crystal	symmetry	case	functional	result
CaAgCuCl4	Pm	-	r2SCAN meta-GGA	computed electronic band gap 0.81 eV
Mo7Si3	P2/m	no spin	r2SCAN meta-GGA	atomic volume 14.6 Å^3/atom
ZnIr2W2O10	P42/mnm	-	B3LYP	net spin moment 0.00 μ_B/atom
YFeSi2	Cmcm	(150) surface	r2SCAN meta-GGA	work function 4.02 eV
MnAlB3O7	Cmme	double counting: following, bands: pbesol, kelvin: 600	PBEsol+DMFT at 600 K	magnetic-ion share of the DMFT DOS at the gap edge where that share is smaller (0 if gapless or if a wide band sets the gap) 27 %
Rb4SiO4	I-4	-	r2SCAN meta-GGA	net spin moment 0.00 μ_B/atom
YFe3Al2	P6/mmm	double counting: fixed, bands: r2scan, kelvin: 600	r²SCAN+DMFT at 600 K with a fixed double counting	magnetic-ion share of the DMFT DOS at the gap edge where that share is smaller (0 if gapless or if a wide band sets the gap) 0.00 %
SrMgVF6	Cccm	-	r²SCAN+U	mass density 3.76 g/cm^3